First-principles data

Within r2SCAN+rVV10, Ir(111) + 15.7 S/nm² (adsorbed on the bare surface) (A = 0.76 nm² per surface cell) (remark: a rebuilt layer, which a real surface needn't reach; from a provisional projection) is found to have an average ICOHP of the intact Ir–Ir back bonds before surface modification, for a lifted surface Ir that binds 4 added S of -1.57 eV and a mean ICOHP of the surviving back bonds to iridium after modification, for a lifted surface iridium atom bonded to 4 of the added sulfur atoms of -1.09 eV.